Al₄Hf₂ZrC₆ (#166), neutral missing Zr atom (v_Zr), 52-atom cell, chemical potentials of the pure elements | SG4 (remark: doubtful: it includes the strain energy of another functional's geometry) | ΔEf 10.1 eV
Cd6SSe2Te3 (Pmm2), neutral Cu interstitial, 24-atom cell, from the pure elements | PET-OMat-S (machine-learned potential) | ΔEf 1.2 eV
Y₈Pt₃PSe₄ (#166), neutral P antisite on the Pt site (P_Pt), 32-atom cell, chemical potentials of the pure elements | DFT (PBEsol) | ΔEf -1.6 eV
TiMo₃S₆Te₂ (#1), neutral missing S atom (v_S) (site 5 of 6), 24-atom cell, chemical potentials of the pure elements | r2SCAN meta-GGA (remark: doubtful: it includes the strain energy of another functional's geometry) | ΔEf 3.4 eV
In5GaSe4S2 (P3m1), neutral In vacancy (site 3 of 5), 36-atom cell, from the pure elements | HSE06+D3(BJ) (remark: doubtful: it includes the strain energy of another functional's geometry) | ΔEf 3.1 eV
Ti4CoZn3 (P4/mmm), neutral Co-on-Zn antisite (next to 8 Ti and 6 Zn), 32-atom cell, from the pure elements | r²SCAN+rVV10 (remark: doubtful: the cells may be in different spin or electronic states, so their differences needn't come from the stated change) | ΔEf -1.5 eV
Cs₄TlBi₃ (#25), neutral F interstitial defect (Fᵢ), 32-atom cell, chemical potentials of the pure elements | DFT (PBEsol) | ΔEf -4.2 eV
Fe₅GaGe₂ (#139), neutral missing Fe atom (v_Fe) (next to 8 Fe), 32-atom cell, chemical potentials of the pure elements | DFT (PBEsol) (remark: doubtful) | ΔEf 1.9 eV
Ca₂Cu₃AlGe₄ (#115), neutral missing Ca atom (v_Ca), 30-atom cell, chemical potentials of the pure elements | HSE06 hybrid DFT (remark: doubtful: it includes the strain energy of another functional's geometry) | ΔEf 3.4 eV
Sr₂Pt₃Ga₄Sn (#115), neutral missing Ga atom (v_Ga) (site 1 of 3), 30-atom cell, chemical potentials of the pure elements | r²SCAN+D3(BJ)-ATM | ΔEf 1.8 eV
SrPb₂Te₃ (#164), neutral missing Te atom (v_Te) (next to 3 Pb and 3 Sr), 24-atom cell, chemical potentials of the pure elements | DFT-LDA (remark: doubtful: it includes the strain energy of another functional's geometry) | ΔEf 3.0 eV
RuCo₂Ni₃Al₆ (#107), neutral missing Ni atom (v_Ni) (site 2 of 3), 24-atom cell, chemical potentials of the pure elements | PET-OMat-S (machine-learned potential) | ΔEf 1.6 eV